Calculated properties

r²SCAN predicts that monoclinic Gd₂Cs₃O₅ (space group Pm, no. 6) has a magnetic moment of 0.0 Bohr magnetons per atom.
a learned potential, which relaxed it where DFT didn't gives monoclinic Fe₃CoO₆ (space group C2, no. 5) a volume of the structure optimised with an ML potential alone of 10.65 Å3/atom, a MLIP formation energy of the MLIP-relaxed structure of -1.555 eV per atom and an energy above hull after MLIP-only relaxation of 91 meV atom⁻¹.
r²SCAN gives AgZrIO6 (space group P312) an optical dielectric constant calculated with r2SCAN of 3.84.
r2SCANh predicts that ThHfN2H2 (space group I-42d) has a mean atomic volume of 12 Å3/atom.